First-principles data

We ran LAK on r2SCAN geometries on an O atom (bonded to 2 In, 1 Ga and 1 Zn; to 2 In and 1 Ga without the defect; 2.79 Å from the defect) at an O vacancy holding one H (charge -1; as H on metal; the missing O was bonded to 1 In, 1 Ga and 1 Zn; nearest metals Zn at 1.6 Å, In at 2.0 Å, Ga at 2.5 Å, Zn at 3.1 Å and Zn at 3.5 Å) in InGaZnO4 quenched into the amorphous state at 270 K ps⁻¹ (remark: such values missed their lab check; a learned potential made the glass; it may ionize in a larger cell; metals trap two of the electrons, and in HSE06 such forms are almost never as stable as charge +1; includes a lasting rearrangement of the glass) and found that its ¹⁷O quadrupole coupling constant (C_Q) is 3.71 MHz.